DFT results

Within DFT (r2SCAN), tetragonal CoPdZn2(110) surface (P4/mmm) (4.1 Å film) is found to have a theoretical band gap of 0.00 eV.
Within DFT (PBEsol), a neutral Si-on-Cu antisite in ScCu2Si (Cmcm) (32-atom cell, from the pure elements) is found to have a defect formation energy of -0.35 eV.